DFT results

At the PET-MAD-S 1.6+D3(BJ) (machine-learned potential) level, Zr₂SSe₃ in No. 31 shows an arithmetic mean of the Voigt and Reuss shear moduli of 20.53 GPa, an isotropic Young's modulus in the Voigt–Reuss–Hill (VRH) scheme of 51.71 GPa and a νH of 0.259. At the DFT-PBEsol level, Al on the Ni site (AlNi) (12-fold site) in Ti-Ni compound TiNi₁₂ in No. 139 (1 in 24) shows a N(E) within ~0.4 eV of EF of 1.537 states/eV per atom, a spin polarisation in the vicinity of the Fermi level of -27.67 %, a net μ_spin per cell of 6.184 μ_B and a maximum atom-resolved spin moment of 0.422 μ_B.